{"formula": "the reaction Ni(acac)2(g) + 2 SiH4(g) → NiSi2(s) + 3 C2H2(g) + 4 CO(g) + 8 H2(g)", "case": "acac: acetylacetonate", "xc": "RPBE//rev-vdW-DF2", "remark": "this method missed its lab check, putting depositions too far uphill", "electronic reaction energy [eV]": 10.67, "reaction free energy with each gas at 1 bar (200 °C) [eV]": 1.16, "reaction free energy with each gas at 1 bar (300 °C) [eV]": -0.50, "reaction free energy with each gas at 1 bar (400 °C) [eV]": -2.18}
{"formula": "bare Cu(111) slab", "case": "C atom (in C8H8O2Ru; bonded to 2 H and 2 C; one of 2 alike) of reacted tricarbonyl(1,3-cyclohexadiene)ruthenium (split into C8H8O2Ru (on Cu) and CO (on Cu)), 1.14 nm⁻² coverage", "xc": "RPBE ΔSCF on r²SCAN+rVV10 geometries", "remark": "not checked against measurements; other products may be lower; the hole is probably overscreened in this small cell; a charge-transfer final state, so the main line may lie higher", "core-level C 1s binding-energy shift (relative to C bonded to 2 H and 2 C in gaseous Ru(chd)(CO)3, after adding the adsorbate-free surface's work function) [eV]": -0.99}
{"formula": "ScAl7N8", "sg": "Cm", "case": "Ba on Sc's site, an ordered alloy", "xc": "HSE06", "remark": "not checked against measurements", "zero phonon line (electron capture at charge 0) [eV]": 3.49, "relaxation energy (electron capture at charge 0) [eV]": 0.86, "mean phonon energy (electron capture at charge 0) [meV]": 69, "lower bound on the Huang Rhys factor (electron capture at charge 0)": 12.5, "classical barrier to nonradiative capture (electron capture at charge 0) [eV]": 2.02, "emission peak if radiative (electron capture at charge 0) [eV]": 2.63}
{"formula": "tetragonal (P42/nmc) phase of HfO2 doped with Mn on 9.38% of cation sites, with 4.69% of the O sites vacant for charge compensation", "case": "fully relaxed, single Hf29Mn3O61 SQS", "xc": "r²SCAN", "remark": "the same calculation in r2SCAN+rVV10 missed its lab check; the polar phase is strongly distorted; the tetragonal cell is distorted, and is tetragonal only on average", "energy relative to the polar Pca21 phase [meV per formula unit]": -6.4}